Calculated properties

When tetragonal Zr-Au-In compound Zr4Au3In [P4/mmm, #123] is calculated with SevenNet-0 (machine-learned potential), the formation energy is -0.44 eV atom⁻¹.
When monoclinic ordered YHf0.75Zr0.25P [C2/m, #12] is calculated with hybrid DFT (HSE06), the formation energy is -1.10 eV atom⁻¹.
We ran DFT (PBEsol) on Ra2YMoO6 [Fm-3m] and found that its formation energy is -2.84 eV atom⁻¹.
When orthorhombic V-Co-Ni compound V2Co3Ni [Cmmm, #65] is calculated with hybrid DFT (HSE06), the formation energy is 0.25 eV atom⁻¹.
We ran hybrid DFT (HSE06) on triclinic Mg3HgZn2S2Se4 [P1, #1] and found that its formation energy is -1.06 eV atom⁻¹.
We ran RPA@r2SCAN on rhombohedral TlS3Cl [R3m, #160] and found that its formation energy is -0.16 eV atom⁻¹.
We ran PBEsol+D3 on monoclinic Na2HgSiS3Se [Cm, #8] and found that its formation energy is -0.86 eV atom⁻¹.
We ran rMS-RPBEl on WHfTiO6 [P312] and found that its formation energy is -2.44 eV atom⁻¹.
When Sn4SSe2Te [P2/m] is calculated with hybrid DFT (HSE06), the formation energy is -0.32 eV atom⁻¹.
When tetragonal Ta-Au compound TaAu [P4/mmm, #123] is calculated with PET-OMat-S (machine-learned potential), the formation energy is -0.05 eV atom⁻¹.
When tetragonal calcium tungsten oxide CaWO4 [I41/a, #88] is calculated with DFT (LDA), the formation energy is -3.00 eV atom⁻¹. Measurements on it find a formation enthalpy of -1641 kJ/mol (tetragonal).
When tetragonal BeCdGe2Bi4 [I-4, #82] is calculated with DFT (LDA) (remark: doubtful: it includes the strain energy of another functional's geometry), the formation energy is 0.24 eV atom⁻¹.